Computed values

We ran transition-state theory on rev-vdW-DF2//r2SCAN+rVV10 (no better than guessing on published processes) on the initial uptake of MoO2Cl2 after the inhibitor (dimethylamino)trimethylsilane (100 Pa; a layer with a one-molecule gap in each cell wherever it stays) on bare C54-TiSi2(001) surface relative to amorphous HfO2 (OH density 6.7 nm⁻²) (p_precursor = 10 Pa) (remark: this method missed its lab check on sticking probabilities; first steps on ideal surfaces, not a film's selectivity; one patch of a glass that a learned potential made; the slab has a lower form; this approach missed its lab check on selectivity) and found that its orders of magnitude in uptake-rate ratio, TiSi2(001) over HfO2, at 250 °C is 0.6.